## Ni3Fe (100) surface (I4/mmm), d_slab = 7.0 Å
PBEsol results
E_vac − EF: 4.81 eV

## V2N (I41/amd), (110) surface, 7.0 Å film
PBEsol results
E_vac − EF: 3.65 eV